[hybrid DFT (HSE06)] PrSBr (P21/c) (remark: 4f levels left out): theoretical energy band gap = 3.5 eV
[r2SCAN+rVV10] Y6Au2TeSe3 (C2/m): average QTAIM charge of Y = 1.74 e, average QTAIM charge of Au = -2.13 e, average QTAIM charge of Te = -1.49 e, average QTAIM charge of Se = -1.57 e
[r2SCAN+U] Mg4FeO5 (P-1): elastic tensor component C11 = 339 GPa, elastic tensor component C12 = 73.3 GPa, elastic tensor component C13 = 93.2 GPa, elastic tensor component C22 = 349 GPa, elastic tensor component C23 = 91.9 GPa, elastic tensor component C33 = 312 GPa
[DFT (r2SCAN)] Fe3GaB (C2/m): incompressibility = 164 GPa
[DFT (r2SCAN)] AlB2-type LuB2: absorptive part of the interband relative permittivity at 3 eV = 7.4, absorptive part of the interband relative permittivity at 5 eV = 6.6
[DFT (r2SCAN)] La3Cu2In9 (Immm): R(450 nm) = 57 %, R(550 nm) = 58 %, R(633 nm) = 59 %, R(650 nm) = 60 %
[hybrid DFT (HSE06)] CoZrF6 (R-3m): theoretical minimum direct band gap = 5.12 eV
[r2SCAN+rVV10] Ca2Sc3Bi4 (P21/c): magnetic moment = 0.1 μB per atom